Simulation summary

MnSeO4 (space group Cmcm) by DFT-PBEsol (remark: not the ground state) → calculated highest occupied to lowest unoccupied eigenvalue gap 0.147 eV
cubic palladium diselenide (001), slab thickness = 6.3 Å by rev-vdW-DF2 (remark: doubtful: it includes the strain energy of another functional's geometry) → surface energy σ 0.5 J/m²
InGaSb2 (space group P3m1) by PET-MAD-S 1.6+D3(BJ) (machine-learned potential) → atomic volume 31 A^3/atom
tungsten (110), slab thickness = 8.9 Å by DFT (r2SCAN) → vacuum work function 4.9 eV [lab value: work function 5.15 eV (bcc, single crystal, (110) face, contact potential difference)]
A-lanthanum oxide by HSE06@PBE → calculated widest gap in the density of states around E$_{F}$ 5.623 eV, calculated highest occupied to lowest unoccupied eigenvalue gap 5.623 eV [lab value: band gap 5.5 eV]
As1 In3 P1 Sb1 (100) (space group Imm2, orthorhombic), slab thickness = 4.4 Å by DFT (r2SCAN) → mean nearest-neighbour distance 2.578 Å, height difference between the highest and lowest nuclei in the film 4.367 Å, separation of the closest pair of atoms 2.481 Å
Pb2 S3 Sn1 (010) (space group P2$_{1}$/m, monoclinic), slab thickness = 4.2 Å by DFT-PBE → mean nearest-neighbour distance 2.680 Å, height difference between the highest and lowest nuclei in the film 2.085 Å, separation of the closest pair of atoms 2.623 Å
WO3 (space group P4/nmm), neutral W vacancy, 32-atom cell by DFT-PBE (remark: doubtful) → net spin magnetic moment per cell 0.270 Bohr magnetons, largest atomic spin magnetic moment 0.078 Bohr magnetons
niobium pentoxide (010) (space group Pmmn, orthorhombic), slab thickness = 12.9 Å by RPBE → ionization energy 5.6 eV [lab value: Nb2O5 (phase not stated): ionisation energy 7.79 eV]
Al1 Ga1 N4 Sc2 (space group Cm, monoclinic) by vdW-DF-cx (remark: doubtful: it includes the strain energy of another functional's geometry) → mixing energy relative to Sc$_{3}$AlN$_{4}$ and Ga$_{3}$AlN$_{4}$ in the C2/m structure 27.33 meV atom⁻¹
Ge1 Ni1 Pd1 Si1 (100) (space group Pmn2$_{1}$, orthorhombic), slab thickness = 5.2 Å by DFT-PBEsol → surface energy σ 1.6 J/m²
Fe1 Sb2 Sc3 Y3 (space group Amm2, orthorhombic) by DFT-PBEsol → DOS near E$_{F}$ (about ±0.4 eV) 1.001 states/eV per atom